Rb2TeS4 in P21/c; r2SCANh, of the electrons alone, at long wavelengths; RI: 1.986; linear birefringence: 0.384
C5A3 in Cmc2<sub>1</sub>; r2SCAN, of the electrons alone, at long wavelengths; RI: 1.708; linear birefringence: 0.006